GaSc3C (Pm-3m)
functional: r²SCAN
volume: 17.8 Å^3/atom

InCu2Ba (R-3m)
functional: r²SCAN
plasma frequency ωp: 4.97 eV
rms electron group velocity at EF: 6.82 ×10⁵ m/s
product of resistivity and mean free path: 15.3 ×10⁻¹⁶ Ω m²
lowest free-carrier plasma energy: 2.13 eV
plasma frequency along the direction where it is highest: 5.90 eV
ρλ product along the best axis: 11.3 ×10⁻¹⁶ Ω m²

CuPd4Sc (Cmmm)
functional: r²SCAN
lightness (L*): 79
CIE 1976 a* coordinate: -1
b* value: -2
chroma in the CIE L*a*b* colour space: 2

CaAg4ZnGa2 (R-3m)
functional: r²SCAN
imaginary part of the interband dielectric function at 0.5 eV: 77
imaginary part of the interband dielectric function at 0.75 eV: 45
imaginary part of the interband dielectric function at 1 eV: 29
imaginary part of the interband dielectric function at 1.25 eV: 22
imaginary part of the interband dielectric function at 1.5 eV: 27
imaginary part of the interband dielectric function at 2 eV: 14

Pt2ZrIn (P63/mmc)
functional: r²SCAN
plasma frequency ωp: 4.45 eV
rms electron group velocity at EF: 5.24 ×10⁵ m/s
product of resistivity and mean free path: 13.8 ×10⁻¹⁶ Ω m²
lowest free-carrier plasma energy: 3.82 eV
plasma frequency along the direction where it is highest: 4.74 eV
ρλ product along the best axis: 12.7 ×10⁻¹⁶ Ω m²

InPd2Np2 (P4/mbm)
functional: r²SCAN
average partial charge on neptunium by Bader partitioning: 1.35 e
average partial charge on palladium by Bader partitioning: -1.16 e
average partial charge on indium by Bader partitioning: -0.38 e

Mg11Pd4Pt9 (Cmmm)
functional: r²SCAN
Pd 4d orbital occupancy per atom: 9.6
DOS-weighted average of E − EF over occupied Pd 4d states: -2.83 eV
Pt 5d orbital occupancy per atom: 9.4
DOS-weighted average of E − EF over occupied Pt 5d states: -3.20 eV

InHg2AgSe4 (I-42m)
functional: r2SCAN+rVV10
11 component of the elastic stiffness tensor in Voigt notation: 58.1 GPa
12 component of the elastic stiffness tensor in Voigt notation: 46.2 GPa
13 component of the elastic stiffness tensor in Voigt notation: 47.5 GPa
33 component of the elastic stiffness tensor in Voigt notation: 61.5 GPa
44 component of the elastic stiffness tensor in Voigt notation: 18.8 GPa
66 component of the elastic stiffness tensor in Voigt notation: 19.3 GPa

SnMo(PO4)2 (C2/m)
functional: r2SCAN+U
electron effective mass mn* (density of states): 12 mₑ
effective density of states for electrons at T = 300 K: 9.9e+20 cm⁻³
ΔE to next CB (same spin): 1.18 eV
hole effective mass mh*: 3.3 mₑ
hole DOS effective mass: 2.7 mₑ
effective density of states at the valence band edge at 300 K: 1.1e+20 cm⁻³

colusite Cu13Ge3WS16
functional: r²SCAN
imaginary part of the interband dielectric function at 3 eV: 6.0
imaginary part of the interband dielectric function at 5 eV: 6.8

Ga4Pt13Y6 (Im-3m)
functional: r²SCAN
real part of the dielectric function at 633 nm: -1.5
ε″(633 nm): 14

HfUN2 (R-3m)
functional: r²SCAN
hyperbolic bandwidth: 0.00 eV
mean interband ε″ (800–2500 nm): 34